First-principles data

compound  space group  case  method  remark  result
Cu<sub>2</sub>InBS<sub>4</sub>  I-4, #82  -  r²SCAN  -  calculated band gap 1.6 eV
Si<sub>3</sub>As<sub>4</sub>  P6<sub>3</sub>/m, #176  -  GGA-PBEsol  -  formation energy 0.2 eV/atom
Sr<sub>2</sub>SCl<sub>2</sub>  R-3m, #166  using the Sr<sub>2</sub>SBr<sub>2</sub> cell parameters  LDA  -  calculated smallest direct gap 3.824 eV
AgCuTl<sub>2</sub>S<sub>4</sub>  I-42m, #121  (001) plane strained biaxially by +2.4%  r²SCAN  -  strain normal to the (001) plane -3.731 %
B<sub>2</sub>ClBr<sub>5</sub>  Pm, #6  at 4 GPa  PET-MAD-S 1.6+D3(BJ) (machine-learned potential)  -  lowest optical phonon at the zone centre (negative if imaginary) 52.38 cm⁻¹
Sn2SSeTe2  Pm  -  rVV10  doubtful: it relaxed to a cell whose proportions differ from the given one's by over 8%; without LO-TO splitting  highest zone-center phonon 219 cm-1
LaSi<sub>2</sub>TaO<sub>8</sub>  I-4, #82  -  HSE  -  calculated smallest direct gap 4.787 eV
RbGaGeBr<sub>6</sub>  P312, #149  -  MACE-MPA-0 (machine-learned potential)  -  formation energy -1.1 eV/atom
CdZnSi2Sb4  I-4  -  SevenNet-l3i5 (machine-learned potential)  -  formation energy 0.0 eV/atom
Ca<sub>2</sub>PtO<sub>4</sub>  Pbam, #55  -  vdW-DF-cx  -  elastic Debye temperature 444.2 K
LiPr2O3H  Immm  -  v2-sregTM  -  magnetic moment 0.6 μB/atom
In3AlBi4  R3m  -  r2SCAN+SOC  -  volume 37 Å³/atom
GeBi<sub>4</sub>Te<sub>7</sub>  P-3m1, #164  under uniaxial strain of -2.4% in the [11-20] direction  r2SCAN+rVV10  without LO-TO splitting  highest zone-center phonon 155 cm-1
MgCd2S2Te  P3m1  +1.5% biaxial strain in the (0001) plane  GGA-PBEsol  -  lowest optical phonon at the zone centre (negative if imaginary) 29.35 cm⁻¹
Ag<sub>2</sub>CdPbS<sub>2</sub>Se<sub>2</sub>  Fmm2, #42  strained +2.4% in shear between [100] and [010]  GGA-PBEsol  -  density of states within about 0.2 eV of the Fermi level 0.224 states/eV per atom; energy relative to the unstrained cell 0.315 meV/atom; shear stress 0.161 GPa
NaInS<sub>2</sub>  P-3m1, #164  -  GGA-PBEsol  -  bulk modulus 51 GPa